{"compound": "a bilayer of α-In2Se3-type Ga2Te3 (fourfold side down) on α-In2Se3-type Ga2Te3 (fourfold side up) in AcBbA CbBaC stacking", "system": "sites lettered from the bottom, anions in capitals", "method": "HSE06 on r2SCAN+rVV10 geometries", "remark": "not checked against measurements; a layer's own planes slip at some shifts, so it may keep its form only by symmetry", "computed band gap [eV]": 0.66}
{"compound": "4H-SiC", "system": "Mg_{Si}–Al_{Si} complex, 4H polytype, charge 0, spin 3/2, on the hexagonal site of Si and the quasi-cubic site of Si, about Cs symmetry, nucleus: C with 3 Si at 1.86 to 1.87 Å and 1 Mg at 2.12 Å, 3.53 Å from the atom with the most spin", "method": "r2SCAN on HSE06 geometries", "net spin on the atom (in its Voronoi cell) [electrons]": 0.452}
{"compound": "wurtzite AlN", "space_group": "P63mc", "system": "B on Al's site next to Ge on Al's site, charge +1, atom: B with 4 N at 1.64 to 1.78 Å, part of the defect", "method": "HSE06 ΔSCF on r2SCAN geometries", "remark": "such values missed their lab check, which had only other elements", "core-level B 1s binding-energy shift (relative to B on Al's site at charge 0) [eV]": 0.60}
{"compound": "zinc-blende InP", "space_group": "F-43m, #216", "system": "Si_{In}–C_{P} complex, 0 charge state, C_3v configuration", "method": "PBEsol at r2SCAN's lattice", "remark": "further local modes may be missing", "bond length Si-C (at the defect, 64-site cell, one k-point) [Å]": 1.903}
{"compound": "amorphous In-Ga-Zn oxide (In:Ga:Zn = 3:2:1)", "system": "O atom (bonded to 1 Ga and 2 Zn at 1.80 to 1.95 Å), defect-free, quenched sample 8", "method": "LAK on r2SCAN geometries", "remark": "such values missed their lab check; a learned potential made the glass", "quadrupole coupling C_Q of ¹⁷O [MHz]": 3.59}
{"compound": "F loss from SiFCH3* to give SiCH3* and F* on the Si-terminated (210) facet of HfSi (axis convention b < c < a)", "method": "rev-vdW-DF2", "remark": "not checked against measurements", "reaction energy (each species adsorbed separately) [eV]": 0.09}
{"compound": "wurtzite GaN", "space_group": "P63mc", "system": "Cd on Ga's site next to Mn on Ga's site, charge 0, spin 3/2, about Cs symmetry", "method": "r2SCAN on HSE06 geometries", "net spin on all the Cd atoms [electrons]": 0.00, "net spin on all the Ga atoms [electrons]": 0.12, "net spin on all the Mn atoms [electrons]": 2.89, "net spin on all the N atoms [electrons]": -0.01}
{"compound": "cubic ZrN", "space_group": "Fm-3m, #225", "system": "Mg_{i} diffusion", "method": "PBEsol on r2SCAN geometries", "remark": "not checked against measurements", "migration barrier (in all three dimensions) [eV]": 1.83, "solution energy at the highest saddle (against bulk Mg) [eV]": 10.44}
{"compound": "Pd_4 cluster on 1L-MoTe2", "system": "without surface reaction", "method": "rev-vdW-DF2", "remark": "the same calculation in r2SCAN+rVV10 missed its lab check; rests on an intact structure that is metastable against reacting with the surface", "energy of the heaped or upright form less the flat-lying form [eV]": -0.08}
{"compound": "cubic V", "space_group": "Im-3m, #229", "system": "under [111] uniaxial tensile stress", "method": "r2SCAN", "remark": "not checked against measurements; approximate; only a few wavevectors were tested", "true stress at the first instability (an elastic one) [GPa]": 28.1, "engineering tensile strain at the first instability [%]": 27.2}
{"compound": "wurtzite ZnO with La on 8.33% of the cation sites and compensating vacancies on 4.17% of the cation sites", "system": "stress-free, one quasi-random Zn42La4O48 cell, uniform polarization reversal through the layered hexagonal structure", "method": "HSE06 on r2SCAN+rVV10 geometries", "remark": "not checked against measurements", "switching barrier [meV per formula unit]": 131.9}
{"compound": "gaseous Sb(OH)", "system": "name: hydroxoantimony", "method": "binary-encounter-Bethe (BEB) theory on G0W0 levels//ωB97X-D3(BJ)", "remark": "not checked against measurements", "total electron-impact ionization cross section at 10 eV [Å²]": 0.484, "total electron-impact ionization cross section at 12 eV [Å²]": 1.06, "total electron-impact ionization cross section at 15 eV [Å²]": 2.11, "total electron-impact ionization cross section at 20 eV [Å²]": 3.65, "total electron-impact ionization cross section at 30 eV [Å²]": 5.54, "total electron-impact ionization cross section at 50 eV [Å²]": 6.77}
{"compound": "gaseous VCpF", "system": "name: (cyclopentadienyl)fluorovanadium", "method": "ωB97X-D3(BJ)", "V-C distance (center to ligand) [Å]": 2.266, "V-F distance [Å]": 1.823, "Cp-V-F angle [degrees]": 180}
{"compound": "Ga-Zn-O in the amorphous phase (Ga:Zn at. ratio 1:2)", "system": "O atom (bonded to 4 Zn; 2.72 Å from the defect) at an O vacancy holding one H (charge +1; as H on metal; the missing O was bonded to 4 Zn; nearest metals Zn at 1.7 Å, Zn at 1.9 Å, Zn at 2.1 Å, Zn at 2.4 Å and Zn at 3.4 Å)", "method": "HSE06 on r2SCAN geometries", "remark": "such values missed their lab check; a learned potential made the glass", "quadrupole coupling C_Q of ¹⁷O [MHz]": 3.62}
{"compound": "amorphous HfOF2", "system": "reaction Hf* + F* + Ga(NMe2)3(g) → Hf(NMe2)* + GaF(NMe2)2(g) at a top Hf atom (originally bonded to 6 F), 1.39 nm² cell", "method": "rev-vdW-DF2//r2SCAN+rVV10", "remark": "not checked against measurements; one site of one small amorphous model", "reaction energy of the ligand's uptake [eV]": 0.17}
{"compound": "an O vacancy near the interface of amorphous La2O3 on amorphous SiO2", "system": "2.4 Å into the amorphous La2O3 from interface 1", "method": "HISS", "remark": "one site in one model; shallow levels aren't counted; a charge that is stable in HSE06 wasn't tried in r2SCAN; a lower structure may be missing; a broken-symmetry spin state", "stable charge with the Fermi level at the VBM of amorphous La2O3 [e]": 2, "stable charge with the Fermi level at the CBM of amorphous La2O3 [e]": -2}